First-principles data

| Compound | Method | Minimum adatom–Zr distance at the TS of the lowest-barrier hop [Å] | Height above the topmost atom of the clean surface at the saddle point of the lowest-barrier hop [Å] | Size of the adatom's Hirshfeld spin moment at the activated state of the easiest hop [Bohr magnetons] |
|---|---|---|---|---|
| lone C ad-atom on Zr(0001) | GGA-PBEsol | 2.10 | 0.87 | 0.00 |